First-principles data

FeRh5 [P4/mmm, tetragonal], external pressure of 15 GPa by GGA-PBEsol (remark: not the ground state) => net spin moment 0.33 Bohr magnetons per atom